Simulation summary

crystal & space group & case & measured & method & remark & CBM effective mass [m_0] \\
\hline
GeZrO4 & P-4m2 & - & - & PBE & - & 0.24 \\
ordered In₀.₄Al₀.₆As & R3m & - & - & r2SCAN+D3(BJ) & - & 0.09 \\
KYF4 & R-3m & - & - & PBE & - & 0.56 \\
BaCdBiF & P4/nmm & - & - & PBE & doubtful: the gap is so narrow that the bands may be inverted & 0.17 \\
CsRbSnBrI₅ & Imm2 & - & - & r2SCAN & - & 0.26 \\
rock salt BaO & - & under 4 GPa pressure & BaO (phase not stated) at ambient pressure: electron mass 0.86 m_e (500 to 700 K, polaron, Hall mobility) & revTPSS & - & 0.45 \\
raspite-type PbWO₄ & - & uniaxial strain ε = +0.5% along [100] & - & PBE & doubtful & 1.58 \\
GeSi5 & P3m1 & -1% biaxial strain in the (0001) plane & - & GFN1-xTB (tight binding) & doubtful & 0.48 \\
Sc₄InAlN₆ & C2/m & - & - & PBE & - & 0.47 \\
SrPbHf₂O₆ & P4/mmm & - & - & r2SCAN & doubtful & 0.81 \\
BaSrZr₂O₆ & P4/mmm & (110) biaxial strain, ε∥ = -2.4%, ε⊥ = 0 & - & PBE & - & 0.48 \\
Li₂Ca₂PAs & Pmm2 & - & - & PBE & doubtful: the gap is so narrow that the bands may be inverted & 0.62 \\